Simulation summary

amorphous InGaZnO₄ quenched at 3 K/ps, O atom (bonded to 1 In, 1 Ga and 1 Zn; 2.64 Å from the defect) at interstitial H (charge -1; as H on metal; nearest metals Zn at 1.7 Å, Zn at 1.9 Å, In at 2.2 Å, Ga at 2.7 Å and Ga at 3.1 Å) / HSE06 on r²SCAN geometries (remark: such values missed their lab check; a learned potential made the glass; usually not the lowest form at this charge; includes a lasting rearrangement of the glass) / ¹⁷O quadrupolar coupling constant C_Q: 5.53 MHz
gaseous LaHEt2, name: diethylhydridolanthanum / PBE0-D3(BJ)//ωB97X-D3(BJ) (remark: not checked against measurements) / vertical ionization energy: 7.56 eV / AIE (cation rearranges): 6.84 eV / EA_vert: 0.24 eV / adiabatic EA: 0.43 eV / E(neutral) − E(anion) at the anion's equilibrium geometry: 0.65 eV
the product complex of the gas-phase ligand exchange SnCl4 + AlI3 → SnCl3I + AlClI2, singlet / ωB97X-D3(BJ) / Al–Cl separation for the bond created by the reaction: 2.15 Å / MBO of the Al–Cl bond that forms in the reaction: 0.96
bixbyite In₂O₃ [#206], Al-C pair (Al(In)–C(O)), charge +4, C1 symmetry, local vibrational mode: the highest of 7 found about its light atoms, mainly a stretch of O-C / RPBE at r²SCAN's lattice (remark: its lab check passed, but had no case like this; further local modes may be missing) / ω_harm: 1379 1/cm
amorphous HfO₂ bearing 6.7 OH groups per square nanometer, C atom (bonded to 3 H and Si; one of 3 alike) of intact adsorbed SiMe3(OEt), surface coverage 0.84 nm⁻² / HSE06 ΔSCF on r²SCAN+rVV10 geometries (remark: its lab check passed, but had no case like this; one small patch, and a learned potential made the glass) / E_B(C 1s) (adsorbate-free surface E_vac = 0, calibrated to one experimental line): 288.85 eV
amorphous oxide of In and Zn in the atomic ratio 1:1, O atom (of a hydroxyl; neighbours Zn at 1.96 Å (which has 4 O), Zn at 2.03 Å (5 O), Zn at 2.07 Å (5 O); H at 1.017 Å; 1.02 Å from the defect) at interstitial H (charge +1; as a hydroxyl; nearest metals Zn at 2.2 Å, Zn at 2.4 Å, Zn at 2.5 Å, In at 2.6 Å and In at 2.7 Å) / r²SCAN with half a core hole (remark: such values missed their lab check; a learned potential made the glass; includes a lasting rearrangement of the glass) / chemical shift of the O K absorption edge onset vs. the same atom with the defect absent: 2.36 eV / O K-edge absorption centroid shift relative to the same atom without the defect: 1.41 eV
amorphous Si₂₈B₂₄N₅₄C₈H₁₀ cell representing SiBCN with 8 at.% H, one HF molecule, lowest-energy site in one cell, centered 2.56 Å from the nearest atom of the pristine glass, shortest contact H–N 1.70 Å / r²SCAN+rVV10 (remark: not checked against measurements; the glass is a bond-switching model; for the intact gas, which may also react with the glass) / energy of solution from the gas phase (negative if energetically favourable): -0.78 eV / zero-point energy correction to the solution energy: 0.06 eV
gas-phase bond fission of YOF yielding YO + F / PBE0-D3(BJ)//ωB97X-D3(BJ) (remark: not checked against measurements) / bond strength (BDE, 0 K): 5.79 eV
gas-phase dissociation SiH(NHMe)⁻ → Si(NHMe) + H⁻ / ωB97M-V//ωB97X-D3(BJ) (remark: not checked against measurements; more diffuse functions might bind the anion more; the ion is at best metastable) / 0 K dissociation energy: 2.38 eV
dissociative attachment of a free electron to SiH₂FBr (gas phase, products SiHFBr⁻ and H) / B2GP-PLYP-D3(BJ)//ωB97X-D3(BJ) (remark: not checked against measurements) / minimum energy thermochemically required for the reaction at 0 K: 1.74 eV
Ru(CH₃C(CH₂)CC(CH₂)CH₃)* on Ru(101̄1) / rev-vdW-DF2 / Bader charge on the adsorbate (net): -0.77 e / adsorption-induced work function change at a coverage of one adsorbate per 0.93 nm²: -1.15 eV / highest harmonic wavenumber of the adsorbate: 2998 1/cm
I-atom loss on electron ionization of gaseous SiFCl₂I (products: SiFCl₂⁺ + I + 2 e⁻) / PBE0-D3(BJ)//ωB97X-D3(BJ) (remark: not checked against measurements) / minimum energy thermochemically required for the reaction at 0 K: 11.41 eV
Sc2Ni2In [P4/mbm], r2SCAN structure / r²SCAN + spin-orbit coupling + Boltzmann transport with a constant mean free path (remark: the same calculation in r2SCAN missed its lab check; so anisotropic that a polycrystal's value can lie far from the mean) / ordinary Hall coefficient for B ∥ a and ω_cτ ≪ 1 at 295 K (R_H < 0 for electrons): -0.198 ×10⁻¹⁰ m³/C / low-field ordinary Hall coeff. (295 K, B ∥ c, n-type negative): -10.4 ×10⁻¹⁰ m³/C / orientationally averaged weak-field ordinary Hall coefficient at 295 K: -3.61 ×10⁻¹⁰ m³/C
freestanding (010)-oriented Hf₀.₅Zr₀.₅O₂ thin film 6 cation layers thick, cut from the ferroelectric orthorhombic Pca2_1 phase, [001] polar axis, Hf and Zr on alternating atomic planes, H₂O adsorbed on both surfaces at 4 per 27 Å² each / r²SCAN+rVV10 (remark: not checked against measurements) / Δd_1,2/d_bulk (cation layers counted from the surface, average of both surfaces): -0.9 % / Δd_2,3/d_bulk (cation layers counted from the surface, average of both surfaces): 0.1 % / Δd_3,4/d_bulk (cation layers counted from the surface, average of both surfaces): -0.1 %
Si₂N₂O [#36], oxygen–silicon divacancy (V(O)–V(Si)), charge -3, spin 1/2, about C1 symmetry, nucleus: Si with 3 N at 1.74 to 1.76 Å, with the most spin / r²SCAN on HSE06 geometries / N↑ − N↓ in the atom's Voronoi cell: 0.677 electrons
non-crystalline In–Ga–Zn oxide with [In]:[Ga]:[Zn] = 1:3:2, Ga atom (neighbours O at 1.82, 1.87 and 1.88 Å; nearest metal Zn at 2.92 Å; 1.76 Å from the defect) with the most spin in its sphere at an O vacancy (charge +1; the missing O was bonded to 3 In and 1 Ga; nearest metals Ga at 1.8 Å, In at 2.4 Å, In at 2.5 Å, In at 2.6 Å and Zn at 3.0 Å) / LAK on r²SCAN geometries (remark: a learned potential made the glass; this form is never the stable one in HSE06) / integrated s spin density within the atom's PAW sphere: 0.106 electrons / p-projected spin density integrated over the atomic PAW sphere: 0.102 electrons / spin-up minus spin-down d occupation in the atom's PAW sphere: 0.001 electrons
HfCl₄ (hafnium chloride) [#13] / rev-vdW-DF2 (remark: not checked against measurements; has imaginary modes) / formation energy: -1.99 eV per atom; vs observed: formation enthalpy = -237 kcal/mol (298 K)
Ta [#229], self-supporting film (orientation (110), thickness 2.34 nm), thickness of 10 atomic planes / DFT (r2SCAN) / separation of atomic planes 1 and 2 from the top after relaxation: 2.231 Å / separation of atomic planes 2 and 3 from the top after relaxation: 2.344 Å / separation of atomic planes 3 and 4 from the top after relaxation: 2.334 Å
Mo(C₆H₆)₂ adsorbed on the Mo(110) surface precovered with 4.6 × 10^14 NH/cm², slab cell with a surface area of 1.75 nm² / rev-vdW-DF2 / nearest surface Mo distance from adsorbate C: 2.26 Å / maximum Mo-C bond length within the adsorbate: 2.53 Å / longest C-C bond length in the adsorbate: 1.49 Å
c-Si, B-Fe pair (B(Si)–Feᵢ), +1 charge state, spin-2, near-Cs symmetry / r²SCAN on HSE06 geometries / sum of B atomic spin populations: 0.08 electrons / sum of Fe atomic spin populations: 2.69 electrons / sum of Si atomic spin populations: 1.23 electrons
polar orthorhombic (Pca21) ZrO2 with Ce on 6.25% of the cation sites, (001) film at 0% biaxial strain, one quasi-random Zr30Ce2O64 cell, uniform polarization reversal with the polar and spacer layers swapping roles / r²SCAN+rVV10 (remark: this method missed its lab check; real films switch at far lower fields) / intrinsic coercive field for forward switching, from the steepest slope of the energy path: 8.8 MV/cm / homogeneous-switching coercive field from the path's steepest slope, backward: 8.5 MV/cm
breakdown of CH₃N(CH₂)CH₂ already adsorbed on Al/Sc-terminated Al₃Sc(111) into CH₃NCH₂* and CH₂* / rev-vdW-DF2 / TS C···N distance (bond cleavage): 2.08 Å / magnitude of the imaginary frequency at the transition state in the rigid-slab approximation: 471 1/cm / net adsorbate charge at the transition state from Bader analysis: -2.02 e / ZPE difference between transition state and initial state: -0.15 eV
C₂H₂/C54-TiSi₂(001), clean surface, molecular adsorption, coverage 0.64 nm⁻² / optB88-vdW (remark: not checked against measurements; the thin slab distorts; the surface is metastable, as it has a lower form) / E_slab+ads − E_slab − E_ads,free: -2.98 eV
intermetallic ScCu₄In [#216], cell and coordinates from the r²SCAN meta-GGA / HSE06 + Boltzmann transport with a constant mean free path (remark: not checked against measurements) / orbital contribution to the transverse MR ratio (3-axis avg., B·λ = 100 T·nm): 3.8 % / orbital contribution to the transverse MR ratio (3-axis avg., B·λ = 1000 T·nm): 210 % / three-axis-averaged longitudinal orbital magnetoresistance at Bλ = 100 T·nm: 0.29 % / three-axis-averaged longitudinal orbital magnetoresistance at Bλ = 1000 T·nm: 3.7 %